{"formula": "oxidation by aqueous H2O2 plus NH3 of the Si-Si back bond of Si(OH)-Si at a corner of an H-capped Si10 cluster ((111) model)", "case": "+3 explicit H2O, [preassociated etchant] = 1 M, stepwise oxidation", "xc": "LC-ωPBE-D3(BJ)/SMD//B3LYP-D4", "remark": "this method missed its lab check; the change with temperature is unreliable; rough, as its top isn't a saddle", "base-10 logarithm of the per-bond Eyring rate in s⁻¹ at 80 °C and a pre-associated etchant concentration of 1 mol L⁻¹": -0.7}
{"formula": "aqueous cleavage of the Sn-O bond of Sn(OH)3-OZn(OH)(H2O)2 (a cluster model of an oxide of In, Ga, Zn or Sn, such as IGZO or ITO) by H2O2 (keeping its O-O bond)", "case": "explicit solvation by 3 further H2O, 1 mol dm⁻³ etchant, mechanism in which the metal first coordinates the new ligand", "xc": "ωB97M-V/C-PCM//B3LYP-D4", "remark": "this method missed its lab check; the change with temperature is unreliable; the metal has fewer neighbors than in many solids, so may react far more easily than its film; the metal may hold too few waters; ωB97M-V's barriers on metals are below measured ones; forms with a further bridge, which can be much lower, were left out", "common logarithm of the transition-state theory (TST) rate per bond per second in 1 molar etchant at 80 °C": 5.6}
{"formula": "Si-C bond rupture in the SiF3-CH2OH model cluster by acid hydrolysis with H3O⁺(aq), representing a pristine or plasma-processed low-k film", "case": "extra explicit waters: 3, etchant: 1 M, mechanism: associative", "xc": "PBE0-D3(BJ)/SMD//B3LYP-D4", "remark": "this method missed its lab check; the change with temperature is unreliable; probably too high, as the hydronium must stay beside the bond", "common logarithm of the transition-state theory (TST) rate per bond per second in 1 molar etchant at 80 °C": -12.8, "common logarithm of the transition-state theory (TST) rate per bond per second in 1 molar etchant at 160 °C": -10.1}
{"formula": "reaction of aqueous HF2⁻ with SiH(NH2)2-H (H-rich nitride or polysilazane cluster) that breaks the Si-H bond", "case": "extra explicit waters: 3, etchant: 1 M, mechanism: associative", "xc": "LC-ωPBE-D3(BJ)/SMD//B3LYP-D4", "remark": "this method missed its lab check; the change with temperature is unreliable; probably overstates the barrier, as another protonated group would leave first", "common logarithm of the transition-state theory (TST) rate per bond per second in 1 molar etchant at 80 °C": -0.7}
{"formula": "the aqueous cleavage of the Si-N bond of Si(CH2SiH3)(OH)2-NHSiH3 (a cluster model of SiCN) by F⁻ with NH4⁺", "case": "3 further explicit waters, etchant at 1 mol/L, its parts already together, associative path", "xc": "ωB97M-V/C-PCM//B3LYP-D4", "remark": "this method missed its lab check; the change with temperature is unreliable; ωB97M-V's Si-N barriers are far below those from measured etch rates", "base-10 logarithm of the per-bond Eyring rate in s⁻¹ at 80 °C and a pre-associated etchant concentration of 1 mol L⁻¹": 3.0}
{"formula": "the aqueous cleavage of the Si-Sb bond of SiH2(OH)-SbH2 (a cluster model of antimony-doped silicon) by acid hydrolysis with H3O⁺", "case": "3 further explicit waters, etchant at 1 mol/L, associative path", "xc": "ωB97M-V/C-PCM//B3LYP-D4", "remark": "this method missed its lab check; the change with temperature is unreliable; probably too high, as the hydronium must stay beside the bond", "common logarithm of the transition-state theory (TST) rate per bond per second in 1 molar etchant at 80 °C": -7.1, "common logarithm of the transition-state theory (TST) rate per bond per second in 1 molar etchant at 160 °C": -4.9}
{"formula": "aqueous Si(OSiH3)F2-OSiH3 + H3PO4 reaction (Si–O cleavage, SiO2 cluster model)", "case": "extra explicit waters: 2, etchant: 1 M, mechanism: associative", "xc": "LC-ωPBE-D3(BJ)/SMD//B3LYP-D4", "remark": "this method missed its lab check; the change with temperature is unreliable", "common logarithm of the transition-state theory (TST) rate per bond per second in 1 molar etchant at 80 °C": 2.5, "common logarithm of the transition-state theory (TST) rate per bond per second in 1 molar etchant at 160 °C": 2.6}
{"formula": "aqueous SiF3-OSiH3 + F⁻ reaction (Si–O cleavage, SiO2 cluster model)", "case": "without additional explicit water molecules, etchant 1 mol L⁻¹, associative route", "xc": "LC-ωPBE-D3(BJ)/SMD//B3LYP-D4", "remark": "this method missed its lab check; the change with temperature is unreliable; rough, as its top isn't a saddle; with so few waters the barrier may be far off", "common logarithm of the transition-state theory (TST) rate per bond per second in 1 molar etchant at 80 °C": -9.9}
{"formula": "hydrolytic cleavage of the germanium–silicon bond of the SiGe model compound Ge(SiH3)(OH)2-SiH3 by H2O in an aqueous medium", "case": "model with 6 extra explicit waters, reacting directly in pure water without forming an adduct", "xc": "r2SCAN-D4/SMD//B3LYP-D4", "remark": "this method missed its lab check; the change with temperature is unreliable; ωB97M-V's barriers for Ge and SiGe are far above those from measured etch rates", "log10 k (Eyring, per bond, k in s⁻¹, 80 °C, pure water)": -9.3, "log10 k (Eyring, per bond, k in s⁻¹, 160 °C, pure water)": -7.1}
{"formula": "the aqueous oxidation of the Si-H bond of Si(SiH3)F2-H (a cluster model of silicon) by H2O2 with HCl", "case": "3 further explicit waters, etchant at 1 mol/L, its parts already together, multistep oxidation", "xc": "ωB97M-V/C-PCM//B3LYP-D4", "remark": "this method missed its lab check; the change with temperature is unreliable", "base-10 logarithm of the per-bond Eyring rate in s⁻¹ at 80 °C and a pre-associated etchant concentration of 1 mol L⁻¹": -4.8}
{"formula": "the aqueous cleavage of the Sn-O bond of Sn(OH)F2-OSn(OH)3 (a cluster model of SnO2) by H3PO4", "case": "3 further explicit waters, etchant at 1 mol/L, a path on which the metal first binds the new group", "xc": "PBE0-D3(BJ)/SMD//B3LYP-D4", "remark": "this method missed its lab check; the change with temperature is unreliable; rough, as its top isn't a saddle; the metal has fewer neighbors than in many solids, so may react far more easily than its film; the metal may hold too few waters; ωB97M-V's barriers on metals are below measured ones; forms with a further bridge, which can be much lower, were left out", "common logarithm of the transition-state theory (TST) rate per bond per second in 1 molar etchant at 80 °C": 6.1, "common logarithm of the transition-state theory (TST) rate per bond per second in 1 molar etchant at 160 °C": 7.4}
{"formula": "the aqueous cleavage of the Sn-O bond of Sn(CH3)2(OH)-OSn(OH)2CH3 (a cluster model of a tin-oxo resist) by F⁻", "case": "3 further explicit waters, etchant at 1 mol/L, a path on which the metal first binds the new group", "xc": "PBE0-D3(BJ)/SMD//B3LYP-D4", "remark": "this method missed its lab check; the change with temperature is unreliable; rough, as its top isn't a saddle; the metal has fewer neighbors than in many solids, so may react far more easily than its film; the metal may hold too few waters; ωB97M-V's barriers on metals are below measured ones; forms with a further bridge, which can be much lower, were left out", "common logarithm of the transition-state theory (TST) rate per bond per second in 1 molar etchant at 80 °C": 6.5}
{"formula": "the aqueous cleavage of the Si-O bond of SiF3-OSiH3 (a cluster model of SiO2) by H3PO4", "case": "1 further explicit water, etchant at 1 mol/L, associative path", "xc": "r2SCAN-D4/SMD//B3LYP-D4", "remark": "this method missed its lab check; the change with temperature is unreliable", "common logarithm of the transition-state theory (TST) rate per bond per second in 1 molar etchant at 80 °C": 3.0, "common logarithm of the transition-state theory (TST) rate per bond per second in 1 molar etchant at 160 °C": 3.0}
{"formula": "acid hydrolysis of the Si–O bond in the SiGe cluster model SiH2(GeH3)-OH by aqueous H3O⁺", "case": "extra explicit waters: 3, etchant: 1 M, mechanism: associative", "xc": "LC-ωPBE-D3(BJ)/SMD//B3LYP-D4", "remark": "this method missed its lab check; the change with temperature is unreliable; probably too high, as the hydronium must stay beside the bond", "common logarithm of the transition-state theory (TST) rate per bond per second in 1 molar etchant at 80 °C": 4.1, "common logarithm of the transition-state theory (TST) rate per bond per second in 1 molar etchant at 160 °C": 4.2}
{"formula": "Al–N oxidation by Br2(aq) in AlN modeled as the Al(OH)2(H2O)-NH2 cluster", "case": "3 more waters included explicitly, 1 mol dm⁻³ etchant, oxidation proceeds stepwise", "xc": "r2SCAN-D4/SMD//B3LYP-D4", "remark": "this method missed its lab check; the change with temperature is unreliable; the metal has fewer neighbors than in many solids, so may react far more easily than its film; the metal may hold too few waters; ωB97M-V's barriers on metals are below measured ones", "common logarithm of the transition-state theory (TST) rate per bond per second in 1 molar etchant at 80 °C": -2.8}
{"formula": "the aqueous cleavage of the Si-N bond of Si(NH2)2-NH in the ring Si(NH2)2NH(SiH2NH)3 (a cluster model of silicon nitride) by water", "case": "3 further explicit waters, in pure water, associative path", "xc": "LC-ωPBE-D3(BJ)/SMD//B3LYP-D4", "remark": "this method missed its lab check; the change with temperature is unreliable; ωB97M-V's Si-N barriers are far below those from measured etch rates", "log10 k (Eyring, per bond, k in s⁻¹, 80 °C, pure water)": -0.3, "log10 k (Eyring, per bond, k in s⁻¹, 160 °C, pure water)": 0.4}
{"formula": "acidic Si–O hydrolysis (cluster: Si(CH3)2(OH)-OH, model for: low-k SiCOH, etchant: aq. H3O⁺)", "case": "extra explicit waters: 3, etchant: 1 M, mechanism: associative", "xc": "ωB97M-V/C-PCM//B3LYP-D4", "remark": "this method missed its lab check; the change with temperature is unreliable; probably too high, as the hydronium must stay beside the bond", "common logarithm of the transition-state theory (TST) rate per bond per second in 1 molar etchant at 80 °C": 0.7, "common logarithm of the transition-state theory (TST) rate per bond per second in 1 molar etchant at 160 °C": 1.2}
{"formula": "the aqueous cleavage of the Ge-Si bond of GeH2F-SiH3 (a cluster model of SiGe) by OH⁻", "case": "3 further explicit waters, etchant at 1 mol/L, associative path", "xc": "r2SCAN-D4/SMD//B3LYP-D4", "remark": "this method missed its lab check; the change with temperature is unreliable; ωB97M-V's barriers for Ge and SiGe are far above those from measured etch rates", "common logarithm of the transition-state theory (TST) rate per bond per second in 1 molar etchant at 80 °C": -1.1}
{"formula": "breaking of the Zr-O bond by H3PO4(aq) in zirconium silicate modeled as the cluster ZrF3-OSi(OH)3", "case": "explicit solvation by 3 further H2O, 1 mol dm⁻³ etchant, mechanism in which the metal first coordinates the new ligand", "xc": "r2SCAN-D4/SMD//B3LYP-D4", "remark": "this method missed its lab check; the change with temperature is unreliable; the metal has fewer neighbors than in many solids, so may react far more easily than its film; the metal may hold too few waters; ωB97M-V's barriers on metals are below measured ones; forms with a further bridge, which can be much lower, were left out", "common logarithm of the transition-state theory (TST) rate per bond per second in 1 molar etchant at 80 °C": 8.3, "common logarithm of the transition-state theory (TST) rate per bond per second in 1 molar etchant at 160 °C": 9.2}
{"formula": "aqueous cleavage of the Al-O bond of [Al(OH)3-OSi(OH)3]⁻ (a cluster model of a silicate of Al) by H2O2 (keeping its O-O bond)", "case": "explicit solvation by 3 further H2O, 1 mol dm⁻³ etchant, mechanism in which the metal first coordinates the new ligand", "xc": "ωB97M-V/SMD//B3LYP-D4", "remark": "this method missed its lab check; the metal has fewer neighbors than in many solids, so may react far more easily than its film; the metal may hold too few waters; ωB97M-V's barriers on metals are below measured ones; forms with a further bridge, which can be much lower, were left out", "common logarithm of the transition-state theory (TST) rate per bond per second in 1 molar etchant at 25 °C": 0.1}
{"formula": "wet-etch scission of the Si-Si bond of the Si-rich SiN_x model cluster SiH2(NH2)-SiH3 by HF", "case": "extra explicit waters: 3, etchant: 1 M, mechanism: associative", "xc": "ωB97M-V/C-PCM//B3LYP-D4", "remark": "this method missed its lab check; the change with temperature is unreliable; probably overstates the barrier, as another protonated group would leave first", "common logarithm of the transition-state theory (TST) rate per bond per second in 1 molar etchant at 80 °C": -0.3}
{"formula": "Si(OH)3–CH3 + HF2⁻(aq) (Si–C cleavage, low-k SiCOH cluster model)", "case": "without additional explicit water molecules, etchant 1 mol L⁻¹, associative route", "xc": "DLPNO-CCSD(T)/CBS//B3LYP-D4 plus ωB97M-V/SMD solvation", "remark": "this method missed its lab check; the change with temperature is unreliable; B3LYP-D4 and ωB97M-V disagree, so the saddle may be misplaced; with so few waters the barrier may be far off", "common logarithm of the transition-state theory (TST) rate per bond per second in 1 molar etchant at 80 °C": -8.8}
{"formula": "hydrolytic Si–O bond scission by water alone in aqueous Si(OH)3-OSn(OH)3 (a molecular model of tin silicate)", "case": "associative pathway in pure water, 3 extra explicit H2O", "xc": "ωB97M-V/C-PCM//B3LYP-D4", "remark": "this method missed its lab check; the change with temperature is unreliable; the metal has fewer neighbors than in many solids, so may react far more easily than its film; the metal may hold too few waters; forms with a further bridge, which can be much lower, were left out", "log10 k (Eyring, per bond, k in s⁻¹, 80 °C, pure water)": 3.1, "log10 k (Eyring, per bond, k in s⁻¹, 160 °C, pure water)": 4.7}
{"formula": "Ti-O bond breaking by OH⁻(aq) in TiO2 modeled as a Ti(OH)F2-OTi(OH)3 cluster", "case": "microsolvated by 3 additional H2O, c(etchant) = 1 mol/L, bond hydrolysis", "xc": "ωB97M-V/C-PCM//B3LYP-D4", "remark": "this method missed its lab check; the change with temperature is unreliable; the metal has fewer neighbors than in many solids, so may react far more easily than its film; the metal may hold too few waters; ωB97M-V's barriers on metals are below measured ones; forms with a further bridge, which can be much lower, were left out", "common logarithm of the transition-state theory (TST) rate per bond per second in 1 molar etchant at 80 °C": 5.7}